DFT results

crystal; symmetry; system; experiment; theory; remark; result
AgInTe2; I-42d; (110) surface, 9.1 Å film; bulk AgInTe2 (I-42d): smallest direct gap 1.12 eV (300 K, absorption); revTPSS; -; calculated lowest direct band-gap energy E_dir 1.224 eV
N2NbZr; P4/mmm, #123; -; -; DFT (LDA); -; calculated E_g 0.00 eV
MoS4Ta; P-6m2, #187; gallium atom occupying a molybdenum lattice site, 1-in-4 replacement; -; optB88-vdW; -; electronic density of states near the Fermi level (within about 0.4 eV) 0.574 states/eV per atom
Ga2Ni3Sb2 (001) surface; C2/m, #12; 5.1 Å slab; -; DFT-PBE; -; surface energy γ 0.49 J/m²
Si2GeN4; P21/m; -; -; PET-OMat-S+D3(BJ) (machine-learned potential); -; "G_Hill 101.6 GPa; aggregate Young's modulus Y (VRH) 263.6 GPa; excess enthalpy over a mechanical mixture of P63/m Ge3N4 and P63/m Si3N4 8.419 meV/atom"
SeTeZr; P3m1, #156; -; -; BLYP; -; "electronic density of states near the Fermi level (within about 0.2 eV) 0.243 states/eV per atom; ⟨v_F⟩ 4.084 10⁵ m/s"
AuCuSn8 (010) surface; C222, #21; 18.3 Å slab; -; DFT (LDA); doubtful; electronic density of states near the Fermi level (within about 0.2 eV) 0.507 states/eV per atom
orthorhombic AgInS2 (010) surface; -; 8.2 Å slab; -; r2SCAN+rVV10; -; surface energy γ 0.53 J/m²
B-phase O2V (001) surface; -; 6.2 Å slab; O2V (P21/c): work function 4.81 eV; DFT-r2SCAN; -; work function φ 4.67 eV
C6Nb3Ta2W (100) surface; C2/m, #12; 9.4 Å slab; -; DFT-PBEsol; -; electronic density of states near the Fermi level (within about 0.2 eV) 0.392 states/eV per atom
GeSb2SeTe3; -; neutral tellurium-on-selenium antisite in a sheet, 28-atom cell, μ_i = μ_i(pure element); -; DFT-PBEsol; doubtful: it includes the strain energy of another functional's geometry; formation energy E_f 0.27 eV
Pb6S5Se (010) surface; C2/m, #12; 6.4 Å slab; -; DFT-r2SCAN; -; work function φ 4.37 eV
Mg5O6Zn; P31m, #157; -; -; MACE-MPA-0 (machine-learned potential); -; excess enthalpy over a mechanical mixture of P63mc ZnO and P63mc MgO -5.774 meV/atom
SSeSn; C2/m, #12; free-standing 2D crystal, 2L; -; DFT-HSE06; -; calculated lowest direct band-gap energy E_dir 1.798 eV
ScInN2; P4/mmm; (110) surface, 4.6 Å film; -; DFT-PBE; -; surface energy γ 0.85 J/m²
AsGaInP (11-20) surface; P3m1, #156; 6.1 Å slab; -; HSEsol; -; EA 4.36 eV